Simulation summary

compound	symmetry	case	functional	computed VBM–CBM gap [eV]
ordered Cs2AuP0.5As0.5	#38	-	HSE	1.44
TiIrCoGe	I-4m2	-1% uniaxial strain along [001]	HSE	0.00
GaRuMg	#47	-	SCAN	0.00
ZnPdLaCa	#216	-	revTPSS	0.00